## (2×2) adatom and rest-atom reconstruction of bare Si(111), surface Si atom (bonded to H and 3 Si; 1.1 Å below the adsorbate-free surface's top heavy atom) beside reacted HCl (split into Cl (on Si) and H (on Si)), surface coverage 0.65 nm⁻²
r2SCAN+rVV10 results
remark: the real surface's full reconstruction is left out; other products may be lower
bond length Si-H: 1.49 Å
bond length Si-Si: 2.34 Å

## bare monoclinic HfO2(001), Si atom (bonded to 3 H and N; one of 2 alike) of intact adsorbed trisilylamine, coverage 0.95 per nm²
r2SCAN+rVV10 results
remark: the surface is metastable, as it has a lower form; at best metastable, as a reacted form is lower; a bond of the surface opens
bond length Si-H: 1.48 Å
bond length Si-N: 1.75 Å
height above the adsorbate-free surface's top heavy atom: 3.5 Å